The (11-23) surface of Cs16F15O in R-3m was studied in DFT (r2SCAN) (remark: perhaps lowered by a distortion), where its specific surface energy equals 0.23 J m⁻².
Within DFT-PBEsol, the (10-11) surface of Al3NZr5 in P63/mcm is found to have a specific surface energy of 1.99 J m⁻².
In the lab, TeZn (F-43m) shows a surface energy of 0.56 J/m² ((110) face, fracture energy, fracture experiments). Within DFT (r2SCAN), the (11-20) surface of wurtzite TeZn is found to have a specific surface energy of 0.27 J m⁻².
The (001) surface of Mo2TaTi2 in I4/mmm was studied in DFT (r2SCAN), where its specific surface energy equals 1.52 J m⁻².
The (20-21) surface of AlC2Zr3 MAX phase in P63/mmc was studied in DFT (r2SCAN), where its specific surface energy equals 1.99 J m⁻².
The (151) surface of Ni5Pt in Cmmm was studied in DFT (r2SCAN), where its specific surface energy equals 2.19 J m⁻².
The (121) surface of Si4Y5 in Pnma was studied in DFT (r2SCAN), where its specific surface energy equals 1.26 J m⁻².
Within r²SCAN+rVV10, the (001) surface of ZrNbGa in I4/mmm is found to have a specific surface energy of 1.85 J m⁻².
The (10-1) surface of Ho2IrGa3 in Cm was studied in DFT (r2SCAN), where its specific surface energy equals 1.35 J m⁻².
The (102) surface of Ca3Pt4Y in I4/mmm was studied in DFT (r2SCAN), where its specific surface energy equals 1.02 J m⁻².
The (100) surface of GeNi8Si7 in P-1 (no spin) was studied in DFT (r2SCAN), where its specific surface energy equals 1.83 J m⁻².
The (301) surface of Be2MoTa2 in P4/mbm was studied in DFT (r2SCAN), where its specific surface energy equals 3.30 J m⁻².
The (110) surface of Au4Tm in I4/m was studied in DFT (r2SCAN), where its specific surface energy equals 1.18 J m⁻².
Within DFT (r2SCAN), the (100) surface of Ca2CdS3 in Fdd2 is found to have a specific surface energy of 0.53 J m⁻².
The (01-12) surface of As4Ti3Zr in P3m1 was studied in DFT (r2SCAN), where its specific surface energy equals 1.38 J m⁻².
Within DFT (r2SCAN), the (112) surface of B4HfTa2 in Immm is found to have a specific surface energy of 3.17 J m⁻².
The (211) surface of pseudocubic Si3P4 in P-43m was studied in DFT (r2SCAN) (remark: may be polar), where its specific surface energy equals 1.02 J m⁻².
The (101) surface of Nb3Tc in P4/mmm was studied in DFT (r2SCAN), where its specific surface energy equals 2.86 J m⁻².
Within DFT (r2SCAN), the (20-21) surface of In3Mg13 in P-6m2 is found to have a specific surface energy of 0.67 J m⁻².
The (101) surface of β-BiCsS2 in P21/c was studied in r²SCAN+rVV10, where its specific surface energy equals 0.33 J m⁻².
Within DFT (r2SCAN), the (112) surface of BrK2N3 in P4/mbm is found to have a specific surface energy of 0.21 J m⁻².
Within DFT (r2SCAN), the (10-3) surface of MoTi3V in P21/m is found to have a specific surface energy of 2.16 J m⁻².
The (112) surface of Ag16Al15AsTe8Se24 in P1 was studied in DFT (r2SCAN), where its specific surface energy equals 0.35 J m⁻².
The (010) surface of Ag2GeO3 in P212121 was studied in DFT (r2SCAN), where its specific surface energy equals 0.77 J m⁻².
The (11-20) surface of AlPt2Y in P63/mmc was studied in DFT (r2SCAN), where its specific surface energy equals 1.56 J m⁻².
Within r²SCAN+rVV10, the (112) surface of AuCu7 in P4/mmm is found to have a specific surface energy of 1.73 J m⁻².
The (20-21) surface of Zr3N in P6322 was studied in DFT (r2SCAN), where its specific surface energy equals 2.08 J m⁻².
Within DFT (r2SCAN), the (10-17) surface of ilmenite-type MgO3Sn in R-3 is found to have a specific surface energy of 1.22 J m⁻².
Within DFT (r2SCAN), the (001) surface of AsPO5 in P212121 is found to have a specific surface energy of 0.82 J m⁻².
The (221) surface of antiperovskite AlCY3 was studied in r²SCAN+rVV10, where its specific surface energy equals 1.65 J m⁻².
Within DFT (r2SCAN), the (10-1) surface of CrF4Na2 in P21/c is found to have a specific surface energy of 0.31 J m⁻².
The (110) surface of Ca5Ge2As6 in Pbam was studied in DFT (r2SCAN), where its specific surface energy equals 0.71 J m⁻².